First-principles data

initially bare amorphous InGaZnO4, then modified (added HCl: 0.9 per nm²), recoil ejection of Cl from the surface, kick along the outward normal to the Cl atom, which has 2 Cl-Zn bonds to the surface and is outermost, 1.16 nm² cell at 0 K, one trajectory after a recoil of 4.865 eV by r2SCAN molecular dynamics (remark: the fragment may still share charge with the slab where its flight was stopped; a learned potential made the glass) -> normal component of the Cl kinetic energy after 10.3 fs 4.22 eV, normal component of the Cl kinetic energy after 22.3 fs 3.11 eV, normal component of the Cl kinetic energy after 34.3 fs 2.28 eV, normal component of the Cl kinetic energy after 50.8 fs 1.58 eV, normal component of the Cl kinetic energy after 68.8 fs 1.16 eV, normal component of the Cl kinetic energy after 89.8 fs 0.96 eV
AlN(0001), with NH2 on three in four of the top Al atoms and NH3 on the rest, then modified (NH2 replaced by Cl: 1.0 per nm²), recoil ejection of Cl from the surface, outward normal impulse on the chlorine atom, bound to 1 surface aluminum atom and recessed 0.22 Å from the highest atom, recoil energy 6.736 eV, one trajectory in a 1.00 nm² cell at 0 K by r2SCAN molecular dynamics -> normal component of the Cl kinetic energy after 68.78 fs 3.38 eV
rearranged form of bare monoclinic HfO2(001), then modified (added HCl: 0.9 per nm²), recoil ejection of Cl from the surface, kick along the outward normal to the Cl atom, which has 2 Cl-Hf bonds to the surface and lies 0.86 Å below the highest atom, 1.06 nm² cell at 0 K, one trajectory after a recoil of 6.909 eV by r2SCAN molecular dynamics (remark: the fragment may still share charge with the slab where its flight was stopped) -> normal component of the Cl kinetic energy after 77.71 fs 1.83 eV, normal component of the Cl kinetic energy after 94.21 fs 1.49 eV
initially bare Ge(100), with buckled dimers (p(2×2)), then modified (added HCl: 4.7 per nm²), recoil ejection of Cl from the surface, kick along the outward normal to the Cl atom, which has 1 Cl-Ge bond to the surface and is outermost, 1.28 nm² cell at 0 K, one trajectory after a recoil of 4.224 eV by r2SCAN molecular dynamics -> normal component of the Cl kinetic energy after 12.9 fs 3.23 eV, normal component of the Cl kinetic energy after 23.84 fs 2.30 eV, normal component of the Cl kinetic energy after 41.44 fs 1.36 eV, normal component of the Cl kinetic energy after 61.24 fs 0.87 eV, normal component of the Cl kinetic energy after 85.44 fs 0.60 eV